Simulation summary

Ba3SrH4N4 (Imm2) | PBEsol | formation energy: -0.7 eV/atom
Cu3Ga2Zn (P4/mmm) | N12 | formation energy: -0.1 eV/atom
Ag2NiZn3 (P4/mmm) | BEEF-vdW | formation energy: -0.1 eV/atom
CuMgP (F-43m) | PBEsol | formation energy: -0.4 eV/atom
Au2Cu (I4/mcm) | SCAN (remark: doubtful: it includes the strain energy of another functional's geometry) | formation energy: 0.0 eV/atom
AuCu2 (Cmcm) | LDA | formation energy: 0.0 eV/atom
AlIn2N4Y (Cmmm) | PBEsol | formation energy: -0.6 eV/atom
ordered Ba0.5Ca0.5ZnSi (P-3m1) | HSE06 | formation energy: -0.4 eV/atom
Al2Ga3N3P2 (R3m) | PET-OMAD-S (machine-learned potential) | formation energy: -0.5 eV/atom
Ag2As2Ba (I4/mmm) | r2SCAN+SOC | formation energy: -0.6 eV/atom
C2SiTi (P-4m2) | LDA | formation energy: 0.0 eV/atom
TiCu2Al (Fm-3m) | PBEsol | formation energy: -0.3 eV/atom